Simulation summary

crystal & case & theory & Bader charge of As (one atom 0.8 Å from the defect's centre) [e] & Bader charge of As (one atom 2.3 Å from the defect's centre) [e] & Bader charge of Ga (mean over 3 atoms 2.6 Å from the defect's centre) [e] & Bader charge of As (mean over 3 atoms 4.0 Å from the defect's centre) [e] & Bader charge of As (mean over 3 atoms 4.2 Å from the defect's centre) [e] & Bader charge of Ga (mean over 5 atoms 4.6 Å from the defect's centre) [e] \\
\hline
ZB AsGa & As–H complex (As$_\text{Ga}$–H$_\text{i}$), charge state +1 & r²SCAN & -0.24 & 0.09 & 0.66 & -0.48 & -0.64 & 0.66 \\